DFT results

Calculations on thallium incorporated on the zinc sublattice (site 4 of 6) in triclinic AgZn3GaS5 (space group P1, triclinic) (on 1 of 12 sublattice sites) with DD-PBE0 yield a theoretical largest E_g near the Fermi energy of 0.947 eV, a theoretical gap between the highest occupied and lowest unoccupied levels of 0.903 eV, a total spin magnetic moment of the cell of 1 Bohr magnetons and a max. atomic spin moment m_s of 0.211 Bohr magnetons. Calculations on orthorhombic SrPtGa3 (space group Cmcm, orthorhombic) with PBEsol yield a frequency of the lowest Γ-point optical mode (negative values denote imaginary frequencies) of 61.15 cm⁻¹. With HSE06, we obtain for a (11-20)-oriented surface of trigonal Li2BaSrBi2 (space group P-3m1, trigonal) (7.4 Å thick film) an average nearest-neighbor distance of 3.009 Å, a film thickness measured between the outermost atomic centers of 5.817 Å and a closest atom–atom distance of 2.755 Å. Calculations on a (010)-oriented surface of monoclinic InGa3AlP5 (space group Cm, monoclinic) (3.9 Å thick film) with LDA (remark: doubtful: it includes the strain energy of another functional's geometry) yield a surface energy σ of 0.78 J m-2. Calculations on a (110)-oriented surface of monoclinic V3PtN (space group C2/m, monoclinic) (10.6 Å thick film) with r²SCAN+SOC (remark: doubtful: it includes the strain energy of another functional's geometry) yield a surface energy σ of 2.73 J m-2. With r2SCAN, we obtain for a (10-10)-oriented surface of hexagonal YbNiAl (space group P-62m, hexagonal) (22.8 Å thick film) (remark: doubtful) a surface energy σ of 1.39 J m-2. Calculations on sodium incorporated on the magnesium sublattice in wurtzite MgTe (on 1 of 18 sublattice sites) with HLE17 yield a theoretical largest E_g near the Fermi energy of 3.134 eV and a theoretical gap between the highest occupied and lowest unoccupied levels of 0.000 eV. Experimentally, undoped MgTe (β, wurtzite, P63mc) has a band gap of 3.49 eV (direct). With HSE06, we obtain for a (11-20)-oriented surface of trigonal SrSn2Te3 (space group P-3m1, trigonal) (9.0 Å thick film) a theoretical minimum vertical band gap of 1.852 eV.